First-principles data

The (130) facet of magnesium orthovanadate (Cmce) was studied in r2SCAN+rVV10, where its IP equals 7.67 eV.

Within r2SCAN, Pt3Y4Si (P2_1/m) is found to have a magnetic moment per atom of 0.00 μ_B/atom.

Cu3MgO6H6Cl2 (P-3m1) was studied in r2SCAN+U+rVV10, where its ΔEf equals -1.25 eV per atom.

In2CaTe4 (R-3m) (spin polarisation off) was studied in r2SCAN+rVV10, where its mass per unit volume equals 5.81 g/cm³ and its atomization energy per atom equals 3.26 eV per atom.

Within HSE06, Lu2BaO4 (Cmcm) is found to have a calculated minimum direct band gap of 4.43 eV.

Li2NaSb (Fm-3m) (pair: Li Na) was studied in a learned potential, where its minimum ΔE_swap for one atom pair (MLIP energies and geometries, no DFT relaxation) equals 0.42 eV and its ΔE of the lowest-energy other atomic arrangement vs. the reference crystal by machine-learning force field (minimal cells, or any cell if clearly more stable than the reference, MLFF-relaxed and not DFT-relaxed) equals 119 meV/atom.

Ni20Si12O (P-31m) (spin polarisation off) was studied in r2SCAN, where its mass per unit volume equals 7.02 g/cm³, its atomization energy per atom equals 5.06 eV per atom and its D(EF) equals 0.364 per eV per atom.

Within r2SCAN, Al40Ni16Ho8C (Fmmm) (spin polarisation off) is found to have a V/N of 15.9 Å³ per atom.

The (30-31) facet of Zn2Pd3Pr (P6/mmm) was studied in r2SCAN, where its electron work function equals 3.87 eV.

Within r2SCAN+rVV10, Sn3Ge8VTe12 (Cm) is found to have a V/N of 28.3 Å³ per atom.

The (01-15) facet of ThTb3C2 (R-3m) was studied in vdW-DF3-opt2, where its surface energy σ equals 1.08 J/m^2.

The (301) facet of dysprosium sesquiselenide (Pnma) was studied in r2SCAN+rVV10, where its surface energy σ equals 0.87 J/m^2.

anorpiment (arsenious sulfide) was studied in HSE06, where its calculated minimum direct band gap equals 2.89 eV. When As2S3 (phase not stated) is measured, the smallest direct gap is 2.9 eV (single crystal, 10 K, strong direct-transition edge, optical absorption).

Within r2SCAN+U, a neutral vacant vanadium site in VP2O7 (Fdd2) (in the vanadium-rich limit) is found to have an E_form of 11.46 eV.

FeGe3S8F48 (C2/m) was studied in r2SCAN+rVV10 (remark: the magnetic order is undecided), where its maximum magnetic moment on an individual atom equals 3.13 Bohr magnetons, its μ_0M_s equals 0.06 T and its energy by which FM order is favored over the best competing order equals 0.0 meV per magnetic atom.

Within r2SCAN, Al4Au3Ho2Si2 (Cmmm) is found to have a bulk modulus B0 of 115 GPa.

Y4Ga2O9 (P21/c) was studied in r2SCAN (on a learned potential's structures, which DFT didn't relax again where its forces were small, with any size correction from that potential's own relaxations), where its O vacancy migration barrier along the lowest-energy path equals 0.94 eV.

Within r2SCAN, MnCu8 (I4/mmm) is found to have an elongation ratio of the Wulff shape of 1, a flatness of the Wulff construction of 1.01, a weighted surface energy γ̄ (Wulff shape) of 1.605 J/m^2, a formation energy E_f of 5 nm NPs of 0.152 eV per atom and a particle sphericity from the Wulff construction of 0.94.

Within an optimally tuned hybrid with spin-orbit coupling, AlCd2BiO6 (P2_1/c) is found to have a calculated energy gap of 2.42 eV.

The (113) facet of InAu3Ca3 (Cmcm) was studied in r2SCAN, where its electron work function equals 3.49 eV.

Within r2SCAN, Au3Ca2As (Cmce) is found to have a V/N of 22.0 Å³ per atom.

CdAg2SiS4 (Pc) was studied in r2SCAN, where its ΔEf equals -0.58 eV per atom.

Ni2ScGe (Fm-3m) was studied in r2SCAN, where its magnetic moment per atom equals 0.00 μ_B/atom.

LaAg5F8 (I-4m2) was studied in r2SCANh, where its calculated energy gap equals 2.24 eV.

The (001) facet of tellurium pentoxide (P2_1) was studied in band alignment in G0W0 (on r2SCAN's bands), where its G0W0 ionization potential equals 8.73 eV and its EA (G0W0, most stable surface) equals 4.80 eV.

Within r2SCAN+rVV10, ScNa3Br6 (P-31c) is found to have a ΔEf of -1.85 eV per atom.

Within r2SCAN+U, the (310) facet of Mn2CuO5 (C2/c) is found to have a surface energy σ of 1.22 J/m^2.

Within r2SCAN, Ru2Bi5O12 (C2/m) is found to have a G of 44 GPa and a modulus of elasticity in tension of 118 GPa.

Mo3W2C (P4_132) (spin polarisation off) was studied in r2SCAN, where its G equals 65.5 GPa and its modulus of elasticity in tension equals 183 GPa.

La5Al2 (C2/c) was studied in r2SCAN, where its G equals 15 GPa and its modulus of elasticity in tension equals 39 GPa.

CdSb4Te7 (P-3m1) was studied in the study of doping limits (r2SCAN+rVV10, against HSE06's band edges), where its n-type pinning energy below the CBM equals 0.38 eV and its EF − EV at the p-type doping limit equals 0.11 eV.

Within r2SCAN+rVV10, rock salt rubidium bromide is found to have a G of 7 GPa and a modulus of elasticity in tension of 19 GPa. Experimentally, RbBr (Fm-3m) has a shear modulus of 6.5 GPa (298 K, Hill average of single-crystal elastic constants, ultrasonic) and a Young's modulus of 17 GPa (polycrystal, 298 K).